Computed values

Q: What does transition-state theory on RPBE with r2SCAN+rVV10's prefactor give for one Hf adatom at the triangular-microfaceted B step of the Ir(111) surface (remark: the same calculation in r2SCAN+rVV10 missed its lab check on barriers)?
A: The jump rate per path over the step edge to the lower terrace at 25 °C is 0.014 s⁻¹, the jump rate per path over the step edge to the lower terrace at 100 °C is 10 s⁻¹, the jump rate per path over the step edge to the lower terrace at 250 °C is 17000 s⁻¹ and the jump rate per path over the step edge to the lower terrace at 400 °C is 1.1e+06 s⁻¹.

Task: estimate the transition-state theory on r2SCAN+rVV10 with PBEsol's prefactor result for one Sn adatom at the triangular-microfaceted B step of the Pt(111) surface (remark: this method missed its lab check on barriers; the slab's magnetism may be an artefact).
Answer: jump rate per path over the step edge to the lower terrace at 25 °C 22000 s⁻¹, jump rate per path over the step edge to the lower terrace at 100 °C 820000 s⁻¹, jump rate per path over the step edge to the lower terrace at 250 °C 5.1e+07 s⁻¹ and jump rate per path over the step edge to the lower terrace at 400 °C 5e+08 s⁻¹

Q: What does transition-state theory on PBEsol with r2SCAN+rVV10's prefactor give for a single Zn adatom at a B step (with a triangular microfacet) of Al(111) (remark: the same calculation in r2SCAN+rVV10 missed its lab check on barriers; only a scale, as the barrier is under 3 kT)?
A: The jump rate per path over the step edge to the lower terrace at 100 °C is 7.9e+10 s⁻¹, the jump rate per path over the step edge to the lower terrace at 250 °C is 1.7e+11 s⁻¹ and the jump rate per path over the step edge to the lower terrace at 400 °C is 2.7e+11 s⁻¹.

Task: estimate the transition-state theory on PBEsol result for a single Fe adatom at a close-packed step on the Ta(110) surface (remark: the same calculation in r2SCAN+rVV10 missed its lab check on barriers; a lower route may have been missed).
Answer: jump rate per path over the step edge to the lower terrace at 25 °C 8.6e-13 s⁻¹, jump rate per path over the step edge to the lower terrace at 100 °C 7.8e-08 s⁻¹, jump rate per path over the step edge to the lower terrace at 250 °C 0.035 s⁻¹ and jump rate per path over the step edge to the lower terrace at 400 °C 47 s⁻¹

Q: What does transition-state theory on PBEsol give for one Hf adatom at the triangular-microfaceted B step of the Ti(0001) surface (remark: the same calculation in r2SCAN+rVV10 missed its lab check on barriers; the adatom is metastable, as it's lower once it enters or rearranges the surface)?
A: The jump rate per path over the step edge to the lower terrace at 25 °C is 1.5e-14 s⁻¹, the jump rate per path over the step edge to the lower terrace at 100 °C is 2.3e-09 s⁻¹, the jump rate per path over the step edge to the lower terrace at 250 °C is 0.0020 s⁻¹ and the jump rate per path over the step edge to the lower terrace at 400 °C is 3.9 s⁻¹.

Q: What does transition-state theory on r2SCAN+rVV10 give for one Pd adatom at the triangular-microfaceted B step of the Ag(111) surface (remark: this method missed its lab check on barriers)?
A: The jump rate per path over the step edge to the lower terrace at 25 °C is 1.2 s⁻¹, the jump rate per path over the step edge to the lower terrace at 100 °C is 320 s⁻¹, the jump rate per path over the step edge to the lower terrace at 250 °C is 180000 s⁻¹ and the jump rate per path over the step edge to the lower terrace at 400 °C is 6.2e+06 s⁻¹.